First-principles data

Task: estimate the r2SCAN meta-GGA result for Mg6InGa [P4/mmm].
Answer: DOS at E<sub>F</sub> 0.38 per eV per atom

Q: What does r2SCAN meta-GGA give for Mg<sub>2</sub>AuBi [P4/mmm, tetragonal]?
A: The CIELAB lightness is 91, the a* is 1, the b* is 11 and the CIELAB chroma C* is 11.

Q: What does r²SCAN+rVV10 give for CuTeSCl [P2<sub>1</sub>/c, monoclinic]?
A: The Cu 3d orbital occupancy per atom is 9.7, the VBM-referenced center of mass of the occupied Cu 3d partial DOS is -1.46 eV, the Te 5s orbital occupancy per atom is 1.9, the VBM-referenced center of mass of the occupied Te 5s partial DOS is -11.29 eV, the Te 5p orbital occupancy per atom is 3.7 and the VBM-referenced center of mass of the occupied Te 5p partial DOS is -3.49 eV.

Task: estimate the r²SCAN+rVV10 result for RbSnICl<sub>2</sub> [P2<sub>1</sub>/m, monoclinic].
Answer: magnitude of C<sub>Q</sub>(Cl) 24.6 MHz and max. NQR freq. (Cl) 12.3 MHz

Task: estimate the r2SCAN meta-GGA result for Fe<sub>2</sub>Pd<sub>5</sub>Pt [Pbam, orthorhombic].
Answer: density of states at the Fermi level with spin-orbit coupling 0.53 per eV per atom

Q: What does r²SCAN+rVV10 shifted to the HSE06 gap give for C11H11AgN2O3S [P-1]?
A: The calculated absorption onset relative to the band gap is 0.05 eV, the photon energy at which the direct absorption coefficient reaches 10 μm⁻¹ is 4.76 eV, the direct optical absorption coefficient α at λ = 589 nm is 0.00 per μm and the ideal PCE at 0.5 μm absorber thickness (direct transitions only) is 5.6 %.

Task: estimate the r2SCAN meta-GGA result for Sc<sub>8</sub>CuGa<sub>2</sub> [C2/m, monoclinic].
Answer: Sc 3d orbital occupancy per atom 1.9, centre of gravity of the occupied Sc 3d states with respect to the Fermi energy -1.18 eV, Cu 3d orbital occupancy per atom 9.7, centre of gravity of the occupied Cu 3d states with respect to the Fermi energy -3.41 eV, Ga 4s orbital occupancy per atom 1.3 and centre of gravity of the occupied Ga 4s states with respect to the Fermi energy -6.59 eV

Task: estimate the r2SCAN meta-GGA result for Ti<sub>2</sub>NiRu [P4/mmm, tetragonal].
Answer: unscreened Drude plasma energy 3.28 eV, smallest principal value of unscreened ħω_p 2.99 eV, lowest plasmon energy 14.55 eV, α<sub>s</sub> (opaque sample) 45 %, light transmittance τ<sub>v</sub> of a 10 nm layer 21 % and bandwidth of hyperbolic dispersion 0.00 eV

Task: estimate the r2SCAN meta-GGA result for Mg4InBi [P4/mmm].
Answer: distance between the nearest magnesium and indium atoms 2.88 Å and distance between the nearest magnesium and bismuth atoms 3.05 Å

Q: What does r2SCAN meta-GGA give for Ti5Ge2Sb [I4/mcm]?
A: The mean Ti Bader volume is 12.5 Å³, the mean Ge Bader volume is 21.6 Å³ and the mean Sb Bader volume is 29.0 Å³.

Q: What does r2SCAN meta-GGA give for Ba2Au3Zn2 [Cmcm]?
A: The E<sub>form</sub> is -0.6 eV per atom.

Task: estimate the r2SCAN meta-GGA result for Ni<sub>2</sub>Rh<sub>9</sub>Cu [P4/mmm, tetragonal].
Answer: main component V<sub>zz</sub> of the EFG tensor at Ni 0.43 ×10²¹ V/m², electric field gradient asymmetry η at the nickel nucleus 0.00, magnitude of C<sub>Q</sub>(Ni) 1.68 MHz, max. NQR freq. (Ni) 0.841 MHz, main component V<sub>zz</sub> of the EFG tensor at Cu 0.10 ×10²¹ V/m² and electric field gradient asymmetry η at the copper nucleus 0.00

Q: What does r²SCAN+rVV10 shifted to the HSE06 gap give for KSr<sub>2</sub>Cd<sub>2</sub>Sb<sub>3</sub> [Pnma, orthorhombic]?
A: The refractive index at 589 nm for light polarized along a is 3.89, the refractive index for 589 nm light polarised parallel to the b-axis is 3.94 and the real part of the refractive index for E ∥ c at 589 nm is 3.99.

Q: What does r²SCAN+rVV10 give for Sr3SbAs [Pmmn]?
A: The shear modulus G is 22.1 GPa, the modulus of elasticity in tension is 55.0 GPa, the transverse contraction ratio is 0.25, the crystallographic density D<sub>x</sub> is 4.34 g cm⁻³, the bulk modulus is 35.6 GPa and the universal anisotropy is 0.26.

Task: estimate the r²SCAN+U result for CaV<sub>2</sub>O<sub>4</sub> [C222<sub>1</sub>, orthorhombic].
Answer: m<sub>e</sub>* (DOS) 23 m₀, effective DOS N<sub>c</sub> (T = 300 K) 2.7e+21 cm^-3, separation between the lowest conduction band and the next one of the same spin 0.00 eV, hole mass 6.2 m₀, valence-band density-of-states effective mass 10 m₀ and N<sub>V</sub> (300 K) 8e+20 cm^-3

Task: estimate the r2SCAN meta-GGA result for CaCo<sub>2</sub>AsN [Cmcm, orthorhombic].
Answer: maximum local spin magnetic moment μ<sub>spin</sub> within a sphere 1.25 Bohr magnetons and ΔE (lowest non-altermagnetic order minus lowest altermagnetic order) -31 meV per magnetic atom

Q: What does r2SCAN meta-GGA give for Dion–Jacobson RbNaCa2Nb4O13?
A: The Rb 4p orbital occupancy per atom is 6.0, the VBM-referenced center of mass of the occupied Rb 4p partial DOS is -9.26 eV, the Nb 4d orbital occupancy per atom is 2.5, the VBM-referenced center of mass of the occupied Nb 4d partial DOS is -3.84 eV, the O 2p orbital occupancy per atom is 5.0 and the VBM-referenced center of mass of the occupied O 2p partial DOS is -2.36 eV.

Task: estimate the r2SCAN meta-GGA result for Ba<sub>7</sub>Nb(BO<sub>3</sub>)<sub>6</sub> [R-3, rhombohedral].
Answer: magnetic moment 0.0 μB per atom

Q: What does r2SCAN meta-GGA give for La3CmO7 [Cmcm]?
A: The size of the spin moment μ<sub>S</sub> per curium atom with spin-orbit interaction included is 4.77 Bohr magnetons and the total spin moment M<sub>spin</sub> with spin–orbit coupling (SOC) is 4.82 μB per formula unit.

Task: estimate the r2SCAN meta-GGA result for V<sub>2</sub>Pd<sub>5</sub>Pt [Pbam, orthorhombic].
Answer: distance between the nearest vanadium and platinum atoms 2.69 Å, distance between the nearest vanadium and palladium atoms 2.72 Å and nearest-neighbour Pd–Pd distance 2.73 Å

Task: estimate the r2SCAN meta-GGA result for KPtUS<sub>3</sub> [Cmcm, orthorhombic].
Answer: K 3p orbital occupancy per atom 6.0, centre of gravity of the occupied K 3p states with respect to the Fermi energy -14.27 eV, Pt 5d orbital occupancy per atom 8.7, centre of gravity of the occupied Pt 5d states with respect to the Fermi energy -3.21 eV, U 6d orbital occupancy per atom 2.7 and U 5f orbital occupancy per atom 2.9

Task: estimate the r2SCAN meta-GGA result for AgAu<sub>5</sub>Al [P4/mmm, tetragonal].
Answer: shear modulus G 23.2 GPa, modulus of elasticity in tension 65.6 GPa, transverse contraction ratio 0.42, crystallographic density D<sub>x</sub> 14.9 g cm⁻³, bulk modulus 129 GPa and universal anisotropy 1.1

Task: estimate the r²SCAN + spin-orbit coupling result for C18H17FN2O [P-1].
Answer: spin splitting of the valence band 0.00 meV, α (VB spin splitting) 0.00 eV Å, spin-splitting energy ΔE (CB) 0.00 meV and conduction-band spin-splitting coefficient α 0.00 eV Å

Task: estimate the r2SCAN meta-GGA result for YScAs2 [R-3m].
Answer: real part of the relative permittivity at 633 nm 8.8 and dielectric loss factor ε″ at 633 nm wavelength 12

Task: estimate the r²SCAN+rVV10 result for AgBi<sub>5</sub>S<sub>8</sub> [F-43m, cubic].
Answer: E<sub>form</sub> -0.4 eV per atom

Task: estimate the r2SCAN meta-GGA result for Mg2Ir5B2P [P4/mbm].
Answer: Fermi-level DOS projected onto Ir 5d orbitals (per eV per Ir atom) 0.30, Fermi-level DOS projected onto B 2p orbitals (per eV per B atom) 0.091 and Fermi-level DOS projected onto P 3p orbitals (per eV per P atom) 0.27

Task: estimate the r²SCAN+U+rVV10 result for K<sub>3</sub>MnCl<sub>6</sub> [P2<sub>1</sub>/c, monoclinic].
Answer: electron m* at 6° relative to the a–b plane normal 8.6 m₀, effective electron mass in the b direction 20 m₀ and electron effective mass at 6° from the a axis 24 m₀

Task: estimate the r²SCAN+rVV10 result for Tl<sub>2</sub>In<sub>2</sub>SnCl<sub>6</sub> [C2/m, monoclinic].
Answer: Bader partial charge averaged over Tl sites 0.74 e, Bader partial charge averaged over In sites 0.77 e, Bader partial charge averaged over Sn sites 1.33 e and Bader partial charge averaged over Cl sites -0.72 e

Task: estimate the r²SCAN+rVV10 result for Ba<sub>4</sub>SnTe<sub>5</sub> [I4, tetragonal].
Answer: electron effective mass 0.43 m₀

Task: estimate the r²SCAN shifted to the HSE06 gap result for K2LiCu3F12 [C2].
Answer: photon energy at which the direct absorption coefficient reaches 1 μm⁻¹ 3.07 eV, calculated absorption onset relative to the band gap 0.05 eV, photon energy at which the direct absorption coefficient reaches 10 μm⁻¹ 3.08 eV, direct optical absorption coefficient α at λ = 589 nm 0.00 per μm and ideal PCE at 0.5 μm absorber thickness (direct transitions only) 3.8 %

Task: estimate the r2SCAN meta-GGA result for CaAu<sub>2</sub>AlSi [I-4m2, tetragonal].
Answer: Bader partial charge averaged over Ca sites 1.46 e, Bader partial charge averaged over Au sites -1.85 e, Bader partial charge averaged over Al sites 1.86 e and Bader partial charge averaged over Si sites 0.37 e

Task: estimate the r2SCAN meta-GGA result for Y6Zn2S3 [C2/m].
Answer: atomic volume 24 Å^3/atom